First-principles data

## LaFe3Al2 (P6/mmm)
r²SCAN+SOC results
orbital contribution to the Fe magnetic moment with spins oriented along the c axis: 0.050 Bohr magnetons
local orbital moment on Fe for spin quantisation along the a axis: 0.059 Bohr magnetons

## La6MnTe2 (#189)
r²SCAN+SOC results
orbital contribution to the Mn magnetic moment with spins oriented along the c axis: -0.009 Bohr magnetons
local orbital moment on Mn for spin quantisation along the a axis: -0.017 Bohr magnetons

## Ni3PdCu (#12)
r²SCAN+SOC results
orbital contribution to the Pd magnetic moment with spins oriented along [−0.01 0 1]: 0.016 Bohr magnetons
m_orb(Pd) for M ∥ b: 0.018 Bohr magnetons

## CoPd3Cu (#12)
r²SCAN+SOC results
orbital contribution to the Co magnetic moment with spins oriented along [−0.42 0 1]: 0.093 Bohr magnetons
orbital contribution to the Co magnetic moment with spins oriented along [0.32 0 1]: 0.073 Bohr magnetons

## NiCo2IrSe8 (P2/m)
r²SCAN+SOC results
orbital contribution to the Ni magnetic moment with spins oriented along [0.17 0 1]: 0.071 Bohr magnetons
orbital contribution to the Co magnetic moment with spins oriented along [0.17 0 1]: 0.067 Bohr magnetons

## MnCoIr6 (#123)
r²SCAN+SOC results
orbital contribution to the Co magnetic moment with spins oriented along the c axis: 0.075 Bohr magnetons
local orbital moment on Co for spin quantisation along the a axis: 0.067 Bohr magnetons

## Ti2CrAg (#123)
r²SCAN+SOC results
orbital contribution to the Cr magnetic moment with spins oriented along the c axis: -0.017 Bohr magnetons
local orbital moment on Cr for spin quantisation along the a axis: -0.014 Bohr magnetons

## Tl2AgVCl6 (#12)
r²SCAN+SOC results
orbital contribution to the V magnetic moment with spins oriented along [−0.08 0 1]: -0.029 Bohr magnetons